We ran PBE+D3(BJ) on Ag4Li3Zn [Im-3m] (remark: doubtful: it includes the strain energy of another functional's geometry) and found that its E_mix (ref. AgZn and AgLi, both Pm-3m) is -28.38 meV per atom.